Computed values

Within EAM (force field), Pt2AgCu5 (space group P4/mmm) (remark: without LO-TO splitting) is found to have a highest optical phonon frequency at Γ of 250 cm-1.
Within DFT (r2SCAN), ordered Cs0.75Rb0.25I (space group Cmmm) (lattice fixed to that of Cs3RbBr4) (remark: without LO-TO splitting) is found to have a highest optical phonon frequency at Γ of 107 cm-1.
Within hybrid DFT (HSE06), NaLiZrSe3 (space group C2/m) (+1.6% biaxial strain in the (001) plane) (remark: without LO-TO splitting) is found to have a highest optical phonon frequency at Γ of 281 cm-1.
Within MACE-MPA-0 (machine-learned potential), NaLi2N (space group I-4m2) (remark: without LO-TO splitting) is found to have a highest optical phonon frequency at Γ of 693 cm-1.
Within PET-MAD-S 1.6 (machine-learned potential), WAl5 (space group R32) (uniaxial strain ∥ [1-100]: +1.2%) (remark: without LO-TO splitting) is found to have a highest optical phonon frequency at Γ of 393 cm-1.
TiPtCu (space group P-6m2) was studied in DFT (PBEsol) (remark: without LO-TO splitting), where its highest optical phonon frequency at Γ equals 246 cm-1.
Within BEEF-vdW, CsAuTe (space group Cmcm) (remark: without LO-TO splitting) is found to have a highest optical phonon frequency at Γ of 171 cm-1.
Within DFT (r2SCAN), Cd2MgS3 (space group P63mc) (remark: without LO-TO splitting) is found to have a highest optical phonon frequency at Γ of 387 cm-1.
Within MACE-MPA-0 (machine-learned potential), ZrNbSn (space group I4/mmm) (biaxial ε_∥ = +1%, (110) plane) (remark: without LO-TO splitting) is found to have a highest optical phonon frequency at Γ of 209 cm-1.
Within r²SCAN+rVV10, Pb4SSeTe2 (space group Pm) (remark: without LO-TO splitting) is found to have a highest optical phonon frequency at Γ of 192 cm-1.
CaGe3S4 (space group Pm) (biaxial ε_∥ = -1.2%, (010) plane) was studied in rVV10 (remark: without LO-TO splitting), where its highest optical phonon frequency at Γ equals 274 cm-1.
CsNaCdSnS4 (space group I-4) was studied in DFT (r2SCAN) (remark: without LO-TO splitting), where its highest optical phonon frequency at Γ equals 349 cm-1.
Within DFT (PBEsol), BaSnN2 (space group I-42d) (remark: without LO-TO splitting) is found to have a highest optical phonon frequency at Γ of 661 cm-1.
Within DFT (PBEsol), IrRh2Zn (space group I4/mmm) (remark: without LO-TO splitting) is found to have a highest optical phonon frequency at Γ of 245 cm-1.
Within DFT (PBEsol), SnTi3CGe3 (space group P3m1) (remark: without LO-TO splitting) is found to have a highest optical phonon frequency at Γ of 725 cm-1.
Within HSE06+D3(BJ), ordered VSe1.5Te0.5 (space group P-6m2) (lattice fixed to that of Mo2Se3Te) (remark: without LO-TO splitting) is found to have a highest optical phonon frequency at Γ of 386 cm-1.